Computed values

Q: What does DD-PBE0 on HSE06 geometries give for Al on Si's site next to Al on Si's site in ZrSiO4 (I41/amd) (charge -1, spin 1/2, about Cs symmetry, nucleus: O with 1 Si at 1.63 Å and 2 Zr at 2.13 to 2.32 Å, 2.79 Å from the atom with the most spin, mean of 2 alike) (remark: this charge is never the stable one; the sign means little, as η is near 1)?
A: The CQ(¹⁷O) is 2.82 MHz.